First-principles data

Compound & Symmetry & System & Theory & Smallest direct quasiparticle gap from G0W0 on top of HSE06, including SOC [eV] & G0W0+SOC offset of the lowest direct gap above the band gap (HSE06 starting point) [eV] \\
\hline
monoclinic rubidium aluminum oxide Rb₃AlO₃ & No. 12 & start: HSE06 & G0W0 from HSE06 (with r2SCAN's spin-orbit coupling added) & 5.87 & 0.00 \\
cubic mercury rhodium sulfide HgRh₂S₄ & No. 227 & start: HSE06 & G0W0 from HSE06 (with r2SCAN's spin-orbit coupling added) & 1.83 & 0.06 \\